DFT results

Compound, System, Functional, Remark, Result
monoclinic (P21/c) Hf0.75Zr0.25O2 with uncompensated vacancies on 4.69% of the O sites, "stress-free, one quasi-random Hf24Zr8O61 cell", DFT (r2SCAN), not checked against measurements, "⟨ε^S⟩, static relative permittivity 18.5; average high-frequency dielectric constant ε∞ 5.28; smallest eigenvalue of the static εr tensor at zero strain change 15.2; intermediate principal value of the clamped static dielectric tensor 19.2; highest principal component of the static clamped-strain permittivity 21.1"
Ruddlesden-Popper phase Sr5Ti4O13, "(001) film clamped to the lattice of SrRuO3, space group Ccc2, the ideal Ruddlesden-Popper cell's axes a ≤ b, single domain at 0 K and fixed strain", r²SCAN+rVV10 with PBEsol's Born charges and ε∞, "this method missed its lab check; functionals disagree on whether it's polar; the cell is polar, so this may be a frozen ferroelectric's response; its symmetry isn't settled", avg. static dielectric constant κ 710; zero-frequency dielectric constant for E ⊥ film plane 45.6; total (electronic + ionic) dielectric constant along a 1040; static dielectric constant along b 1040; εc(0) 45.6
(110)-oriented TiO2/GeO2 superlattice in the rutile structure, "1 and 1 cation planes in turn, stress-free, space group Pmm2, the ideal rutile cell's axes a ≤ b, single domain at 0 K and fixed strain", DFT (PBEsol), "the same calculation in r2SCAN+rVV10 missed its lab check; functionals disagree on whether it's polar; the cell is polar, so this may be a frozen ferroelectric's response; undoped rutile TiO2 comes out much too soft", avg. static dielectric constant κ 66.1; static permittivity ε⊥ perpendicular to the layers 30.7; total (electronic + ionic) dielectric constant along a 42.4; static dielectric constant along b 42.4; εc(0) 113
Al-doped rutile TiO2 with 2 Al replacing Ti and 1 O vacancy per 16 formula units, "+2% biaxially strained (101) film, most stable arrangement identified, space group P1, axes as in ideal rutile, single-domain state at constant strain and 0 K", r²SCAN+rVV10 with PBEsol's Born charges and ε∞, "this method missed its lab check; the rutile cell can't hold a distortion that may lower it; for one orientation of the dopants; the cell is polar, so this may be a frozen ferroelectric's response; undoped rutile TiO2 comes out much too soft", avg. static dielectric constant κ 118; zero-frequency dielectric constant for E ⊥ film plane 164; total (electronic + ionic) dielectric constant along a 84.5; static dielectric constant along b 92.8; εc(0) 177
"monoclinic HfO2, space group P21/c, with La on 6.25% and Nb on 6.25% of cation sites", "Hf28La2Nb2O64 SQS supercell, one configuration, matched to the polar phase's (001) plane at -2% biaxial strain, own lowest-energy orientation", DFT (PBEsol), not checked against measurements, "⟨ε^S⟩, static relative permittivity 19.6; static κ normal to the film at fixed strain, long axis out-of-plane, 2-fold axis in-plane 16.2; average high-frequency dielectric constant ε∞ 5.11; smallest eigenvalue of the static εr tensor at zero strain change 16.0; intermediate principal value of the clamped static dielectric tensor 20.2; highest principal component of the static clamped-strain permittivity 22.4"
6.25 cat.% Y + 3.12 cat.% Ce co-doped tetragonal Hf0.5Zr0.5O2 (P42/nmc) with compensating O vacancies on 1.56% of O sites, "zero external stress, random alloy modelled by one Zr15Hf14Y2CeO63 SQS", DFT (r2SCAN), "the same calculation in r2SCAN+rVV10 missed its lab check; the tetragonal cell is distorted, and is tetragonal only on average", "⟨ε^S⟩, static relative permittivity 50.3; smallest eigenvalue of the static εr tensor at zero strain change 21.8; intermediate principal value of the clamped static dielectric tensor 50.6; highest principal component of the static clamped-strain permittivity 78.5"
monoclinic (P21/c) Hf0.75Zr0.25O2 with La on 12.5% of the cation sites and compensating vacancies on 3.12% of the O sites, "stress-free, one quasi-random Hf21Zr7La4O62 cell", DFT (r2SCAN), -, "⟨ε^S⟩, static relative permittivity 19.6; smallest eigenvalue of the static εr tensor at zero strain change 16.9; intermediate principal value of the clamped static dielectric tensor 20.0; highest principal component of the static clamped-strain permittivity 21.7"
monoclinic P21/c ZrO2 with 3.12% cation-site Mg doping and 1.56% of O sites vacant for charge compensation, "Zr31MgO63 SQS supercell, one configuration, matched to the polar phase's (001) plane at +3% biaxial strain, own lowest-energy orientation", DFT (LDA), not checked against measurements, "⟨ε^S⟩, static relative permittivity 19.3; static permittivity normal to the film at fixed strain, with its long axis in the film's plane and its twofold axis in the film's plane 21.1; average high-frequency dielectric constant ε∞ 5.19; smallest eigenvalue of the static εr tensor at zero strain change 16.7; intermediate principal value of the clamped static dielectric tensor 20.2; highest principal component of the static clamped-strain permittivity 21.1"
"Gd- and Ta-codoped o-ZrO2 (Pca2₁), Gd at 12.5% and Ta at 12.5% of the cation sublattice", "zero external stress, random alloy modelled by one Zr24Gd4Ta4O64 SQS", DFT (PBEsol), -, "⟨ε^S⟩, static relative permittivity 28.0; εa at fixed strain (static, long axis) 23.6; b-axis static k value at fixed strain 31.0; static dielectric constant parallel to the polarization axis c at constant strain 29.4"
"tetragonal (P42/nmc) HfO2 with Al on 6.25% of the cation sites and compensating vacancies on 1.56% of the O sites, with the dopants filling adjacent cation planes in turn, normal to the polar phase's b axis", "stress-free, Hf30Al2O63 cell", DFT (LDA), "the same calculation in r2SCAN+rVV10 missed its lab check; the cell is held, and may deform if free; linear only in small fields", "⟨ε^S⟩, static relative permittivity 42.8; smallest eigenvalue of the static εr tensor at zero strain change 20.9; intermediate principal value of the clamped static dielectric tensor 48.3; highest principal component of the static clamped-strain permittivity 59.1"
"Y:Hf0.5Zr0.5O2, tetragonal P42/nmc, 6.25% cation-site substitution with 1.56% compensating and 1.56% additional uncompensated O-site vacancies", "zero external stress, random alloy modelled by one Hf15Zr15Y2O62 SQS", DFT (r2SCAN), "the same calculation in r2SCAN+rVV10 missed its lab check; the tetragonal cell is distorted, and is tetragonal only on average; functionals disagree widely", "⟨ε^S⟩, static relative permittivity 31.2; smallest eigenvalue of the static εr tensor at zero strain change 23.1; intermediate principal value of the clamped static dielectric tensor 33.2; highest principal component of the static clamped-strain permittivity 37.3"
rutile TiO2, "(101) film strained 50% of the way to the lattice of RhO2, space group P21/c, the ideal rutile cell's axes, single domain at 0 K and fixed strain", DFT (LDA), the same calculation in r2SCAN+rVV10 missed its lab check; functionals disagree over twofold along one direction; undoped rutile TiO2 comes out much too soft, avg. static dielectric constant κ 202; zero-frequency dielectric constant for E ⊥ film plane 265; total (electronic + ionic) dielectric constant along a 188; static dielectric constant along b 152; εc(0) 266
Y-doped rutile TiO2 with 2 Y replacing Ti and 1 O vacancy per 8 formula units, "most stable of the arrangements considered, (001) epilayer, 0% equibiaxial strain, symmetry Imm2, ideal rutile lattice directions (a ≤ b), one domain at 0 K, strain held constant", DFT (LDA), the same calculation in r2SCAN+rVV10 missed its lab check; undoped rutile TiO2 comes out much too soft, avg. static dielectric constant κ 32.4; zero-frequency dielectric constant for E ⊥ film plane 39.6; total (electronic + ionic) dielectric constant along a 28.9; static dielectric constant along b 28.9; εc(0) 39.6
3.12 cat.% Gd + 3.12 cat.% Ga co-doped tetragonal ZrO2 (P42/nmc) with compensating O vacancies on 1.56% of O sites, "zero external stress, random alloy modelled by one Zr30GdGaO63 SQS", r²SCAN+rVV10, this method missed its lab check, "⟨ε^S⟩, static relative permittivity 41.1; smallest eigenvalue of the static εr tensor at zero strain change 19.8; intermediate principal value of the clamped static dielectric tensor 50.2; highest principal component of the static clamped-strain permittivity 53.2"
P21/c monoclinic Hf0.5Zr0.5O2 with 6.25% Gd and 6.25% Sc cation-site substitution and 3.12% compensating O-site vacancies, "zero external stress, random alloy modelled by one Hf14Zr14Gd2Sc2O62 SQS", DFT (r2SCAN), -, "⟨ε^S⟩, static relative permittivity 18.5; smallest eigenvalue of the static εr tensor at zero strain change 15.7; intermediate principal value of the clamped static dielectric tensor 19.0; highest principal component of the static clamped-strain permittivity 20.7"
"Y:HfO2, monoclinic P21/c, with Y on 6.25% of cation sites, compensating V_O on 1.56% and uncompensated V_O on 1.56% of O sites", "zero external stress, random alloy modelled by one Hf30Y2O62 SQS", DFT (r2SCAN), not checked against measurements, "⟨ε^S⟩, static relative permittivity 17.7; average high-frequency dielectric constant ε∞ 4.68; smallest eigenvalue of the static εr tensor at zero strain change 14.9; intermediate principal value of the clamped static dielectric tensor 18.4; highest principal component of the static clamped-strain permittivity 19.9"
"polar orthorhombic (Pca21) HfO2 with Sc on 6.25% of the cation sites, compensating vacancies on 1.56% of the O sites and uncompensated vacancies on 1.56% of the O sites", "stress-free, one quasi-random Hf30Sc2O62 cell", DFT (r2SCAN), not checked against measurements, "⟨ε^S⟩, static relative permittivity 21.5; average high-frequency dielectric constant ε∞ 4.84; εa at fixed strain (static, long axis) 19.0; b-axis static k value at fixed strain 23.1; static dielectric constant parallel to the polarization axis c at constant strain 22.5"
"Ce-doped m-HfO2 (P21/c), 3.12 cat% Ce", "zero external stress, random alloy modelled by one Hf31CeO64 SQS", r²SCAN+rVV10, -, "⟨ε^S⟩, static relative permittivity 17.8; smallest eigenvalue of the static εr tensor at zero strain change 14.7; intermediate principal value of the clamped static dielectric tensor 18.4; highest principal component of the static clamped-strain permittivity 20.2"
Ruddlesden-Popper phase Ca3Ti2O7, "(001) film at -2% biaxial strain, space group Cmc21, the ideal Ruddlesden-Popper cell's axes a ≤ b, single domain at 0 K and fixed strain", DFT (PBEsol), "the same calculation in r2SCAN+rVV10 missed its lab check; the cell is polar, so this may be a frozen ferroelectric's response", avg. static dielectric constant κ 64.9; zero-frequency dielectric constant for E ⊥ film plane 30.7; total (electronic + ionic) dielectric constant along a 81.9; static dielectric constant along b 81.9; εc(0) 30.7
polar o-HfO2 with 12.5% of the cations replaced by La and 3.12% of the O sites left vacant as compensation, "(001) film, 0% epitaxial strain, one Hf28La4O62 SQS supercell", r²SCAN+rVV10, not checked against measurements, "⟨ε^S⟩, static relative permittivity 24.1; static dielectric constant normal to the film at fixed strain 26.5; average high-frequency dielectric constant ε∞ 4.66; εa at fixed strain (static, long axis) 22.0; b-axis static k value at fixed strain 23.8; static dielectric constant parallel to the polarization axis c at constant strain 26.5"
tetragonal (P42/nmc) HfO2 with Gd on 12.5% of the cation sites and compensating vacancies on 3.12% of the O sites, "clamped to the polar phase's (001) plane at -2% biaxial strain, in its own lowest orientation, one quasi-random Hf28Gd4O62 cell", DFT (PBEsol), "the same calculation in r2SCAN+rVV10 missed its lab check; the tetragonal cell is distorted, and is tetragonal only on average", "⟨ε^S⟩, static relative permittivity 29.8; static ε33^S/ε0 (axis 3 along both the film normal and the fourfold axis) 28.5; smallest eigenvalue of the static εr tensor at zero strain change 28.0; intermediate principal value of the clamped static dielectric tensor 30.1; highest principal component of the static clamped-strain permittivity 31.2"
3.12 cat.% Al + 3.12 cat.% Ga co-doped tetragonal ZrO2 (P42/nmc) with compensating O vacancies on 1.56% of O sites, "zero external stress, random alloy modelled by one Zr30AlGaO63 SQS", DFT (r2SCAN), the same calculation in r2SCAN+rVV10 missed its lab check, "⟨ε^S⟩, static relative permittivity 47.3; smallest eigenvalue of the static εr tensor at zero strain change 19.0; intermediate principal value of the clamped static dielectric tensor 51.3; highest principal component of the static clamped-strain permittivity 71.7"
monoclinic P21/c ZrO2 with 6.25% cation-site Gd doping and 1.56% of O sites vacant for charge compensation, "Zr30Gd2O63 SQS supercell, one configuration, matched to the polar phase's (001) plane at -1% biaxial strain, own lowest-energy orientation", DFT (r2SCAN), not checked against measurements, "⟨ε^S⟩, static relative permittivity 19.2; static κ normal to the film at fixed strain, long axis out-of-plane, 2-fold axis in-plane 16.6; average high-frequency dielectric constant ε∞ 4.79; smallest eigenvalue of the static εr tensor at zero strain change 16.3; intermediate principal value of the clamped static dielectric tensor 20.3; highest principal component of the static clamped-strain permittivity 21.1"
tetragonal (P42/nmc) phase of Hf0.5Zr0.5O2 with cation-site Y on 3.12% of cation sites and anion-site H on 1.56% of anion sites, "zero external stress, random alloy modelled by one Zr16Hf15YO63H SQS", r²SCAN+rVV10, this method missed its lab check; functionals disagree widely, "⟨ε^S⟩, static relative permittivity 60.1; smallest eigenvalue of the static εr tensor at zero strain change 18.0; intermediate principal value of the clamped static dielectric tensor 79.9; highest principal component of the static clamped-strain permittivity 82.5"